Computed values

bare TiN(100), N atom (in C4H13N2Si; bonded to 2 C and Si) of the adsorbed product of the step SiH(NMe2)3 → SiH(NMe2)2* + NMe2*, coverage 0.86 per nm²; r2SCAN ΔSCF on r2SCAN+rVV10 geometries (remark: its lab check passed, but had no case like this; the program warned about the relaxation's electronic state; the product may have lower forms); N 1s initial-state shift vs. the substrate line: -0.14 eV
reaction Al(CH₃)ClF* → AlClF* + CH₃* on Al-terminated D0₂₃-ZrAl₃(110); rev-vdW-DF2 (remark: this method puts whole depositions too far uphill); reaction energy E_rxn, non-interacting separate adsorbates: 0.40 eV